Simulation summary

With r2SCAN, we obtain for Y diffusion along the Σ11 (113)[1-10] symmetric tilt grain boundary in fcc Ir (remark: this method missed its lab check) a migration barrier of the Y_Ir–V_Ir complex in the [1-10] direction of 3.57 eV and a migration barrier of the Y_Ir–V_Ir complex in the [33-2] direction of 4.22 eV.